Simulation summary

Compound, Space group, Case, Functional, Remark, Surface energy [J/m2]
Yb3PtN, Pm-3m, (110) face, r2SCAN+rVV10, -, 1.0
IrPS, P21/c, (100) surface, r2SCAN, -, 1.5
Th2Pd, I4/mcm, (001) face, PBE, -, 1.2
CdGeI3, P-31m, (10-11) face, r2SCAN+D4, -, 0.0
BaSnS3, Pnma, (011) face, r2SCAN+rVV10, -, 0.6
CaPtSi3, I4mm, (112) face, r2SCAN, -, 1.1
Dy3Ag4Ge4, Immm, (114) surface, r2SCAN, -, 1.2
AuInCl6, C2, (11-2) face, r2SCAN+rVV10, -, 0.2
Pt5Si2, I4/mcm, (105) face, r2SCAN, -, 1.7
Pr3Al4Si6, P-3m1, (10-11) face, r2SCAN, -, 1.0
fluorite-type copper dialuminide, Fm-3m, (210) face, r2SCAN, -, 1.6
LaNiIn, P-62m, "(20-21) face, no spin", r2SCAN, -, 1.0
Ca3Ni7In2, R3m, "(0001) face, another cut, no spin", r2SCAN, -, 1.1
AcNiGe2, Cmcm, "(111) face, no spin", r2SCAN, -, 1.1
Hf2Ge, I4/mcm, (112) face, r2SCAN, -, 2.1
CaCuAs, P63/mmc, (10-12) face, r2SCAN, -, 0.9
orthorhombic antiperovskite Ba3GeO, -, (121) face, r2SCAN+rVV10, perhaps lowered by a distortion, 0.6
LiBaAs, P-6m2, (11-22) face, r2SCAN+rVV10, -, 0.7
beta-MoNi4, -, "(110) face, no spin", r2SCAN+rVV10, -, 3.2
TiSi2-type titanium digermanide, -, (010) face, r2SCAN, -, 1.3
Ba3Al8, I4/mmm, (001) face, PBE, -, 0.2
yttrium orthoaluminate, Imma, (100) face, r2SCAN, -, 1.8
Na2BaTe2, P-3m1, (01-11) face, r2SCAN+rVV10, -, 0.3
Ba3Ir4Ge4, I-43m, "(110) face, another cut", r2SCAN+rVV10, perhaps lowered by a distortion, 1.1